Calculations on CC(O)CCHO on Ir(100) with rev-vdW-DF2 yield a smallest bond length between C of the adsorbate and Ir of the surface of 1.93 Å, a smallest bond length between O of the adsorbate and Ir of the surface of 2.12 Å, a longest carbon-carbon bond length in the adsorbate of 1.52 Å, a longest C-O bond length in the adsorbate of 1.36 Å and a length of the C–H bond in the adsorbed state of 1.10 Å.